First-principles data

crystal & space group & system & theory & calculated direct gap Eg,dir [eV] \\
\hline
Li8S3O & No. 221 & +1.5% biaxial strain in the (001) plane & PBE0@PBE & 4.662 \\